Calculated properties

1. N on O's site in amorphous In-Ga-Zn oxide (In:Ga:Zn = 3:1:2), at an O site originally bonded to In at 2.03 Å, In at 2.05 Å, In at 2.08 Å: HISS (remark: a learned potential made the glass; not checked against measurements, and a related check on crystals missed; a single hole may be bound too weakly; one site in one model) effective correlation energy U_eff 1.97 eV
2. the gas-phase dissociation Si(SiCl3)Cl → Si(SiCl3) + Cl: r²SCAN-D4//ωB97X-D3(BJ) (remark: not checked against measurements) bond strength (BDE, 0 K) 4.08 eV
3. the gas-phase reaction [Zn(NEtMe)2]2 → 2 Zn(NEtMe)2: ωB97M(2)//PBE0-D3(BJ) (remark: not checked against measurements) Δ_dissH(298 K) 168.1 kJ mol⁻¹
4. short-circuited W(110)/Hf0.5Zr0.5O2(001)/W(110) capacitor with a polar Pca2_1 film, 8 cation planes thick, ordered alloy, bcc W strained to fit the film, abrupt single-domain model, polarization counted from cubic fluorite, with Al in place of all the outermost cations and 1/2 O removed for each outermost cation at its top interface, polarized away from the top interface, at the interface that the polarization points toward: r²SCAN+rVV10 (remark: not checked against measurements) areal density of contacts between hafnium in the film and tungsten in the electrode 13.9 per nm², closest Hf(film)···W(electrode) contact 2.88 Å, interatomic distance averaged over Hf(film)···W(electrode) contacts 3.26 Å